DFT results

Q: What does DFT-r2SCAN give for Ag_i in amorphous La₂Si₂O₇ (q = +1, midgap Fermi level, mean over the most stable site in each supercell) (remark: not checked against measurements; a learned potential made the glass; the glass settled further in some cells)?
A: The solution energy relative to bulk Ag is 1.08 eV and the incorporation energy relative to an isolated Ag atom is -1.79 eV.

Q: What does rev-vdW-DF2 give for SiCl2CH3 adsorbed on Co/Si-terminated CoSi2(110)?
A: The shortest interfacial Si–Co bond, adsorbate Si to surface Co is 2.23 angstrom, the d_C–H of the adsorbed species is 1.10 angstrom, the d_C–Si of the adsorbed species is 1.87 angstrom and the length of the longest Si-Cl bond within the adsorbed species is 2.17 angstrom.

Q: What does r²SCAN+rVV10 give for the etch step (*O)2SiF2 + HCl(g) + H2O(g) → (*O)SiClF2 + *OH + H2O(g) (HCl breaking the Si-O back bond, with H2O as the proton's relay; once the site has reacted with 1 HF) on amorphous SiO₂ with an OH coverage of 4.1 nm⁻² (one Si at the site coordinated before the step to F at 1.57 and 1.58 Å and O at 1.59 and 1.61 Å, 1.45 nm² simulation cell) (remark: a proton is already shared or passed in the adsorbed state; one patch of a glass that a learned potential made; one site of one small amorphous model; the surface is metastable, as it has a lower form)?
A: The ZPE correction to ΔE_coads of both molecules before reaction is 0.14 eV.

Q: What does r²SCAN + transition-state theory with a kT/h prefactor give for an intact Ga-O bond near the interface of amorphous SiO₂ on (2̄01) β-Ga₂O₃ (0.0 Å into the β-Ga2O3 from interface 1, total charge 0, reaction: Ga-O + H2O → Ga-OH + H-O) (remark: one path at one site in one model; the bonds that change differ from those named; not checked against measurements)?
A: The log10 k_f (k_f in s⁻¹, ZPE-corrected) at 125 °C is 8.2, the log10 k_f (k_f in s⁻¹, ZPE-corrected) at 400 °C is 10.3, the log10 of the ZPE-corrected reverse rate constant in s⁻¹ at 125 °C is 2.7 and the log10 of the ZPE-corrected reverse rate constant in s⁻¹ at 400 °C is 7.1.

Q: What does optB88-vdW//rev-vdW-DF2 give for TaBr* decomposition into Ta* and Br* on the Si-terminated (101̄2) surface of TaSi₂ precovered with 3.9 Cl atoms per nm² (1.53 nm² of surface per periodic cell) (remark: this method puts whole depositions too far uphill; the layer rearranges into a higher form than its reference, and a lower one may exist; an adsorbed state may be short-lived)?
A: The surface reaction energy ΔE, each adsorbate in its own cell is 1.31 eV.

Q: What does DFT-HSE06 give for O interstitial near SiO₂ on polar-face 4H-SiC (0.7 Å into the amorphous SiO2 from interface 1, the Si face, (0001), of 4H-SiC against SiO2, bonded to 1 C + 1 Si at charge +2, bonded to 1 Si at charge -2) (remark: one site in one model; a metastable level; this method missed its lab check)?
A: The +2/+1 CTL referenced to the 4H-SiC VBM is 0.66 eV, the E_C − E(+2/+1) for 4H-SiC is 2.47 eV, the thermodynamic transition level ε(+2/+1) relative to the valence band maximum of amorphous SiO₂ is 2.88 eV, the (+2/+1) charge transition level below the CBM of amorphous SiO₂ is 4.60 eV, the +1/0 CTL referenced to the 4H-SiC VBM is 0.45 eV and the E_C − E(+1/0) for 4H-SiC is 2.69 eV.

Q: What does DFT-HSE06 give for the Al_{Hf}–Sn_{Hf} center in m-hafnium oxide (charge 0, spin 1/2, about C1 symmetry, nucleus: Al with 6 O at 1.85 to 2.11 Å, part of the defect, 2.11 Å from the atom with the most spin) (remark: a lower, rearranged state exists)?
A: The ²⁷Al C_Q is 6.47 MHz, the nuclear quadrupole coupling asymmetry η is 0.48, the atomic spin population (Voronoi partitioning) is -0.007 electrons, the s-projected spin magnetization within the atom's PAW sphere is -0.002 electrons, the p-orbital spin population in the atom's PAW sphere is -0.003 electrons and the d-orbital spin population in the atom's PAW sphere is -0.001 electrons.

Task: estimate the r²SCAN on r²SCAN+rVV10 geometries result for an isolated ZnO(100) slab of 8 cation planes built from the B1 (Fm-3m) phase (2 by 2 cell, each surface having taken up 2 HF for every 36 Å²) (remark: not checked against measurements).
Answer: specific surface energy (mean of both faces, relative to the crystal and free HF at 0 K) -0.45 J m⁻², E − E(bulk P63mc wurtzite + free HF) at 0 K 139.5 meV per cation, ΔE_parent−wz with bulk wurtzite (P63mc) as reference 203.3 meV per cation and total-energy change on adsorption per HF added to the pristine slab (negative if stabilizing) -1.443 eV

Task: estimate the r²SCAN+rVV10 result for the 8-formula-unit perovskite CaTiO₃ cell containing 1 Zn in place of Ti and 1 vacant O site (most stable configuration found, fully relaxed cell, P1 symmetry) (remark: not checked against measurements).
Answer: effective coordination number (ECoN) of Ti 5.7, maximum atomic displacement of Ti relative to its ideal position 0.22 angstrom, average bond length at the Zn sites 2.005 angstrom, min. Zn bond length 1.987 angstrom, effective coordination number (ECoN) of Zn 5 and maximum atomic displacement of Zn relative to its ideal position 0.02 angstrom

Task: estimate the rev-vdW-DF2 result for the band of the bend of OH bonded to Ga and In (the lower in wavenumber of 2 such; one mode per cell) at the reacting site before the step O-ZrCl3* + H2O → O-ZrCl2(OH)* + HCl (earlier: ZrCl4 binds at O-H and loses Cl as HCl) on amorphous InGaZnO₄ with 6.9 OH/nm² (cell covering 1.2 square nanometres) (remark: not checked against measurements; one small patch, and a learned potential made the glass; other bonds also changed, which the equation doesn't show; less sure, as it couples to atoms that were held).
Answer: out-of-plane IR intensity per cell 0.3 km/mol

Q: What does PBEsol on rescaled r²SCAN geometries give for F migration by the interstitial mechanism in IrSi in Pnma (at rest F takes a site of Si and pushes that atom out) (remark: not checked against measurements; the barrier along one axis is at rougher settings; one hop wasn't confirmed by a DFT saddle, so a barrier may be higher)?
A: The migration energy E_m along [010] excluding zero-point energy is 0.41 eV and the E_m along [010] (incl. r2SCAN ZPE) is 0.39 eV.

Task: estimate the r²SCAN on HSE06 geometries result for the B_{Si}–B_{Si} center in 3C-silicon carbide in F4̄3m (3C polytype, charge -1, spin 1/2, about Cs symmetry, nucleus: C with 1 B at 1.67 Å and 2 Si at 1.87 Å, with the most spin) (remark: in a test radical the isotropic part was over 25% off the all-electron value).
Answer: ¹³C isotropic hyperfine parameter a_iso 119 MHz and b(¹³C) (where A∥ = a + 2b) 54.3 MHz

Q: What does DFT-r2SCAN give for a periodically ordered alloy containing 1 Y_Al per 4 Al lattice sites in aluminum nitride in P6₃mc (WZ structure, P3m1 Al₃YN₄ cell, charge state q = 0, Y substituted on whole (0001) planes, tension ∥ [0001], other σ_ij = 0) (remark: not checked against measurements; the cell distorts with no load, and only one orientation of that was followed; a plane has slipped, so the cell is no longer wurtzite; earlier instabilities weren't tested)?
A: The change in ideal tensile strength relative to the pure host is -20.1 %.

Q: What does optB88-vdW on rev-vdW-DF2 geometries give for an ordered monolayer of the thiol C7H8S (R-SH → RS* + ½ H2, R = benzyl) on bare Ta(110) surface (remark: this kind of calculation missed its lab check; at one density or more, a packing with broken molecules is lower, so the layer may not last; at one density or more, a ring has leant over, and binds through its carbons)?
A: The optimal packing density among 3.72, 4.35 and 5.21 (lowest energy per molecule) is 3.72 molecules/nm².

Task: estimate the ωB97X-D3(BJ) result for the formation of IrCl₂ and SiCl₄ from IrCl₃ and SiCl₃ via gas-phase abstraction.
Answer: Hirshfeld atomic charge of iridium in product 1 0.27 e, length of the newly formed Si–Cl bond in the second product 2.02 angstrom, Mayer bond order (MBO) of the newly formed Si–Cl bond in the second product 1.25 and Hirshfeld partial charge q(Si) in the second product 0.34 e

Q: What does DFT-r2SCAN give for an O atom (bonded to 2 In and 2 Zn; 2.60 Å from the defect) at an O vacancy (charge +2; the missing O was bonded to 3 In and 1 Zn; nearest metals Zn at 1.8 Å, In at 2.5 Å, In at 2.7 Å, In at 2.7 Å and Zn at 3.0 Å) in amorphous oxide of In and Zn in the atomic ratio 1:1 (remark: such values missed their lab check; a learned potential made the glass; includes a lasting rearrangement of the glass)?
A: The ¹⁷O quadrupolar coupling constant C_Q is -1.67 MHz and the asymmetry parameter of the nuclear quadrupole interaction is 0.49.

Task: estimate the DFT-r2SCAN result for an In atom (bonded to 5 O; to 6 O without the defect; 2.46 Å from the defect) at an O vacancy (charge 0; the missing O was bonded to 4 In; nearest metals In at 1.7 Å, In at 2.4 Å, In at 2.5 Å, In at 2.8 Å and Zn at 3.7 Å) in amorphous oxide of In and Zn in the atomic ratio 2:1 (remark: such values missed their lab check, which had only other elements; a learned potential made the glass; includes a lasting rearrangement of the glass).
Answer: C_Q (e²qQ/h) of ¹¹⁵In 287 MHz and asymmetry parameter of the nuclear quadrupole interaction 0.64

Q: What does PBEsol ΔSCF on r²SCAN+rVV10 geometries give for a C atom (in C9H9O3Ru; bonded to O and Ru, and to Pt of the surface; C-O 1.17 Å, C-Ru 2.00 Å, C-surface Pt 2.04 Å) of the adsorbed product of the step Ru(dmbd)(CO)3 → C9H9O3Ru* + H* (Ru(dmbd)(CO)3 dissociates at a C-H bond of one of the diene's methyls; dmbd = 2,3-dimethylbutadiene) on Pt(111) surface with a 1/4 ML (2×2) oxygen overlayer in fcc hollow sites (areal coverage of 0.94 per square nanometer) (remark: its lab check passed, but had no case like this; the program warned about the relaxation's electronic state; the product may have lower forms)?
A: The E_B(C 1s) (E_F = 0, calibrated to one experimental line) is 286.21 eV.

Q: What does PBEsol ΔSCF on HSE06 geometries give for an N atom (bonded to 2 Si at 1.73 to 1.74 Å and 1 Ga at 1.88 Å; 0.0 Å from the defect's centre; 1.1 Å into the amorphous Si3N4 from the interface at the Ga face (0001) of GaN) at an N dangling bond (backed by two Si and one Ga) (charge -1; 1.1 Å into the amorphous Si3N4 from the interface at the Ga face (0001) of GaN) in a stack of Si₃N₄/GaN stack with interfaces on the polar GaN faces (remark: atoms' shifts narrowly missed their lab check; one small model of the interface)?
A: The E_B(N 1s, with defect) − E_B(N 1s, same atom without defect) is -2.13 eV, the initial-state part of the defect-induced N 1s BE shift (same atom, with vs. without the defect) is -1.91 eV and the final-state (screening) contribution to the N 1s binding energy shift relative to the same atom in the defect-free structure is -0.22 eV.

Task: estimate the r²SCAN+rVV10 result for the reaction Si-Si + H2S → Si-SH + H-Si of one molecule with one Si-Si bond in a-Si:H with 10 at.% H (H₁₂Si₁₀₈ model) (at one typical 2.29 Å bond, attacked Si bonded to 1 H and 3 Si, leaving Si bonded to 4 Si at 103°, 113° and 123° to the bond) (remark: this method missed its lab check on reaction energies; a learned potential made the glass; other bonds change too; some cells of the glass have a lower form; the attacked bond doesn't fully break).
Answer: product-state energy with the free molecule plus empty glass as the zero of energy (negative = more stable) 1.32 eV

Q: What does rev-vdW-DF2 give for the reaction Mo(CH2CHCH2)Cp(CO)2* → Mo(CH2CHCH2)Cp(CO)* + CO* on Mo(110) precovered with 4.6 NH per nm² (1.75 nm² of surface per periodic cell) (remark: the barrier may be too high, as the path starts above the reactants' lowest state)?
A: The transition-state Mo–C bond length for the bond being broken is 2.61 angstrom, the magnitude of the TS imaginary frequency with the slab atoms held fixed is 51 cm^-1, the total net Bader charge of the adsorbed species in the TS geometry is -2.81 e and the zero-point energy contribution to the forward activation barrier is -0.01 eV.

Task: estimate the TASK on r²SCAN geometries result for germanium (space group Fd-3m) substitutionally doped with oxygen to 6.8×10²⁰ atoms/cm³ (1.56 atomic percent) (periodic array of neutral dopants, at the undoped r2SCAN lattice, site symmetry mm2, no spin-orbit coupling, conduction band edge taken at L) (remark: not checked against measurements; another form is close in energy, and other methods may prefer it; its carriers are neither clearly free nor bound; the valence band edge is ill-defined).
Answer: energy of the lowest VBM-derived level in the doped crystal relative to the undoped VBM -0.334 eV, spectral weight of the lowest VBM-derived level 14 %, ΔE on doping of the 2nd-lowest split VBM level -0.174 eV, spectral weight in the next-to-lowest level arising from valence band edge splitting 29 %, doping-induced shift of the third-lowest level into which the valence band edge splits -0.024 eV and spectral weight of the third-lowest level into which the valence band edge splits 28 %

Task: estimate the HSE06 on r²SCAN geometries result for a Ga atom (bonded to 4 O; 3.47 Å from the defect) at interstitial H (charge -1; as H on metal; nearest metals Zn at 1.7 Å, In at 1.9 Å, Zn at 2.9 Å, Zn at 3.4 Å and Ga at 3.5 Å) in amorphous 2:1:3 indium-gallium-zinc oxide (remark: such values missed their lab check; a learned potential made the glass; usually not the lowest form at this charge; includes a lasting rearrangement of the glass).
Answer: NQCC C_Q for Ga-71 -9.0 MHz

Task: estimate the HSEsol result for the Li_{Mg}–Sc_{Mg} center in magnesium oxide (lowest-energy configuration for each charge state) (remark: one charge would lose its carrier to a band; not checked against measurements).
Answer: transition level ε(1+/0) measured from the VBM -0.04 eV, pressure coefficient of ε(+1/0) − E_V -8 meV/GPa and pressure coefficient of the depth of the (+1/0) charge transition level below the conduction band edge 71 meV/GPa

Task: estimate the DD-r²SCAN result for C_{O} in hexagonal lanthanum oxide in P3̄m1 (M_tot = 0 μ_B at q = +4, M_tot = 1 μ_B at q = +3, metastable state at q = +3) (remark: it has rearranged away from the named sites; one charge is never the lowest (negative U); the host also self-traps holes; such barriers missed their lab check, and real ones can be far lower).
Answer: classical thermal barrier for hole capture from the 1D configuration-coordinate model, starting charge state +3 0.68 eV and activation barrier for capture of a hole at charge +3, Marcus model 0.89 eV

Q: What does PBEsol ΔSCF on HSE06 geometries give for an O atom (bonded to 4 Zr at 2.13 to 2.27 Å; 2.3 Å from the defect's centre; 4.2 Å into the amorphous ZrO2 from the interface) at an O vacancy (charge 0; 5.5 Å into the amorphous ZrO2 from the interface) in a stack of a-ZrO₂/a-Al₂O₃ stack (remark: atoms' shifts narrowly missed their lab check; one small model of the interface)?
A: The E_B(O 1s, with defect) − E_B(O 1s, same atom without defect) is -0.01 eV, the initial-state part of the defect-induced O 1s BE shift (same atom, with vs. without the defect) is 0.12 eV and the final-state (screening) contribution to the O 1s binding energy shift relative to the same atom in the defect-free structure is -0.13 eV.

Q: What does B3LYP-D4/C-PCM with no outer waters give for the aqueous [TeF₂(OH)₃]⁻ ion (distorted square pyramidal, S = 0)?
A: The max. harmonic vib. freq. is 3754 cm^-1.

Task: estimate the r²SCAN on HSE06 geometries result for W_{Hf} in ordered Hf₀.₅Zr₀.₅O₂ in Pc (polar orthorhombic phase, Hf and Zr in alternate (001) planes, charge +1, spin 1/2, about C1 symmetry, nucleus: O with 1 W at 2.06 Å, 2 Zr at 2.17 to 2.32 Å and 1 Hf at 2.28 Å, 2.06 Å from the atom with the most spin).
Answer: ¹⁷O quadrupole coupling constant -2.00 MHz and atomic spin population (Voronoi partitioning) 0.039 electrons

Q: What does r²SCAN molecular dynamics give for the W PKA in tungsten disulfide (2H stacking, 6 S nearest neighbours, 0 K, 150-atom cell with r2SCAN+rVV10 lattice parameters, initial velocity roughly 3° from [101̄0], at 65° to a bond, line of flight passing 1.4 Å from the W atom 2.8 Å ahead, individual trajectory for a 35.7 eV recoil)?
A: The excess potential energy over the defect-free crystal at t = 96.46 fs is 27.68 eV, the excess potential energy over the defect-free crystal at t = 144.02 fs is 27.98 eV, the excess potential energy over the defect-free crystal at t = 213.03 fs is 22.24 eV, the excess potential energy over the defect-free crystal at t = 317.05 fs is 21.79 eV, the excess potential energy over the defect-free crystal at t = 470.63 fs is 20.57 eV and the excess potential energy over the defect-free crystal at t = 707.81 fs is 21.68 eV.

Task: estimate the LAK on r²SCAN geometries result for an O atom (bonded to 3 Ga at 1.89 to 2.04 Å) in amorphous oxide of Ga and Zn in the atomic ratio 5:1 (no defects, quench #7) (remark: such values missed their lab check; a learned potential made the glass).
Answer: ¹⁷O quadrupolar coupling constant C_Q 5.82 MHz

Q: What does HSE06 ΔSCF on r²SCAN geometries give for an O atom (neighbours Ga at 1.84 Å (which has 4 O), Ga at 1.88 Å (4 O), Zn at 2.00 Å (5 O)) in amorphous 3:2:1 indium-gallium-zinc oxide (no defects, quench #8) (remark: not checked against measurements; a learned potential made the glass)?
A: The core-electron binding energy shift ΔCEBE of O 1s from the O mean in the defect-free film is 0.25 eV.

Task: estimate the optB86b-vdW on r²SCAN geometries result for Ta migration by the vacancy mechanism in Ru2Al3 in I4/mmm (starting from Ta on Ru's site and a vacancy of Ru, whose lowest pair has Ta moved to Al's site) (remark: the same calculation in r2SCAN missed its lab check; an upper bound).
Answer: Q at fixed vacancy concentration 2.98 eV